At the hybrid DFT (HSE06) level, an Al atom (bonded to 5 O at 1.84 to 1.98 Å; 3.0 Å from the defect's centre; 1.7 Å into the amorphous Al2O3 from the interface at the Si face (0001) of 4H-SiC) at interstitial H (charge +1; 1.2 Å into the amorphous Al2O3 from the interface at the Si face (0001) of 4H-SiC) in a stack of Al2O3 film on (0001)-oriented 4H-SiC (remark: one small model of the interface) shows an intrinsic-atomic-orbital (IAO) charge of Al (ground state) of 1.28 e.

At the hybrid DFT (HSE06) level, an Al atom (bonded to 3 N at 1.85 to 1.86 Å; 2.0 Å from the defect's centre; 6.1 Å into the Al0.25Ga0.75N from the interface at the N face (000-1) of GaN) at an N vacancy (charge +1; 6.1 Å into the Al0.25Ga0.75N from the interface at the Ga face (0001) of GaN) in a stack of pseudomorphic Al0.25Ga0.75N/GaN(0001) (remark: one small model of the interface; the alloy is an ordered stand-in) shows an intrinsic-atomic-orbital (IAO) charge of Al (ground state) of 0.99 e.